Compound, Case, Functional, Remark, Binding energy Eb of the copper 2p3/2 level with respect to the Fermi energy after calibration to one experimental line [eV], Cu 2p3/2 CLS relative to the substrate component [eV]
bare Cu(111) surface, "surface Cu atom (bonded to 9 Cu, and to Ga of the adsorbate; level with the adsorbate-free surface's top heavy atom; one of 3 alike) beside intact adsorbed GaCl, adsorption density 1.14 nm⁻²", PBEsol ΔSCF on r2SCAN+rVV10 geometries, "its lab check passed, but had no case like this", 932.93, 0.12